Calculated properties

Calculations on a C atom (in C4H13N2OZr; bonded to 3 H and N; one of 4 alike) of the adsorbed product of the step O-Zr(NMe2)3* + H2O → O-Zr(NMe2)2(OH)* + HNMe2 (earlier: Zr(NMe2)4 binds at O-H and loses NMe2 as HNMe2) on hydroxylated monoclinic HfO2(-111), with 2.3 terminal OH and 2.3 bridging OH per nm² (coverage 0.76 per nm²) with r2SCAN+rVV10 (remark: the product may have lower forms) yield a shortest C–H bond of 1.09 Å, a length of the longest carbon–hydrogen bond of 1.10 Å, an internuclear distance of the carbon-nitrogen bond of 1.48 Å and a vertical distance above the highest heavy atom of the adsorbate-free surface of 1.1 Å.